{"compound": "matlockite-type BaBrF", "space_group": "P4/nmm", "method": "r2SCAN+rVV10", "modulus of rigidity [GPa]": 21, "tensile modulus [GPa]": 54}
{"compound": "NaH", "space_group": "Fm-3m", "method": "r2SCAN+rVV10", "modulus of rigidity [GPa]": 22, "tensile modulus [GPa]": 51}
{"compound": "trigonal Cd5Te4Se", "space_group": "P3m1, No. 156", "method": "r2SCAN+rVV10", "modulus of rigidity [GPa]": 13, "tensile modulus [GPa]": 36}
{"compound": "tetragonal ThPt2", "space_group": "I4/mmm, No. 139", "method": "r2SCAN", "modulus of rigidity [GPa]": 67, "tensile modulus [GPa]": 176}
{"compound": "BaSr3Si4O12", "space_group": "C2", "method": "r2SCAN", "modulus of rigidity [GPa]": 41, "tensile modulus [GPa]": 107}
{"compound": "hexagonal LaTh2Si6", "space_group": "P6/mmm, No. 191", "method": "r2SCAN", "modulus of rigidity [GPa]": 49, "tensile modulus [GPa]": 126}
{"compound": "hexagonal EuZnGe", "space_group": "P63/mmc, No. 194", "method": "r2SCAN", "modulus of rigidity [GPa]": 44.4, "tensile modulus [GPa]": 105}
{"compound": "trigonal LiAsTeO6", "space_group": "P312, No. 149", "method": "r2SCAN", "modulus of rigidity [GPa]": 41, "tensile modulus [GPa]": 105}